Calculated properties

* Ga2Al4Sb3As3 (space group Cm, monoclinic): MACE-MPA-0 (machine-learned potential) ΘD (elastic) 276.3 K